Formula & Symmetry & Case & Theory & Magnetic moment per atom [μ_B/atom] \\
\hline
Ag$_2$Co$_9$Cu & No. 6 & - & DFT (r2SCAN) & 1.36 \\
ZrVTe8 & P422 & - & TPSS & 0.08 \\
bcc Fe & Im-3m & (001) surface, 9.9 Å film & PW91 & 2.48 \\
Co$_2$Cu$_2$Ni & No. 71 & - & DFT (r2SCAN) & 0.78 \\
CoF$_6$Na$_3$ & No. 225 & - & DFT (PBEsol) & 0.40 \\
L21 AlCo$_2$Fe & - & (110) surface plane, 4.0 Å thick film & DFT (PBEsol) & 1.23 \\
Br$_4$CoNi & No. 12 & two-dimensional (2D) nanosheet, layer count 1 & DFT-LDA & 0.78 \\
Ge$_4$MnTa & No. 12 & (100) surface plane, 16.3 Å thick film & DFT (PBE) & 0.22 \\
L10 FeNi & No. 123 & (101) surface plane, 10.1 Å thick film & PW91 & 1.68 \\
CrFeSi$_2$ & No. 4 & (001) surface plane, 4.5 Å thick film & DFT (PBEsol) & 0.63 \\
Ca$_2$Mn$_3$O$_8$ & No. 12 & - & revPBE & 0.69 \\
FeRh & - & (110)-oriented film, about 11 Å thick, with indium in place of the outermost iron & DFT (PBEsol) & 1.31 \\
CrO$_4$Ta & No. 31 & (100) surface plane, 6.1 Å thick film & WC & 0.50 \\
S$_2$V & No. 194 & two-dimensional (2D) nanosheet, 2-layer slab & PBE+D3(BJ) & 0.29 \\
Co$_2$Fe$_3$Pt & No. 10 & - & DFT (PBE) & 2.06 \\
MnP$_2$S$_5$SeSn & - & two-dimensional (2D) nanosheet & DFT-LDA & 0.50 \\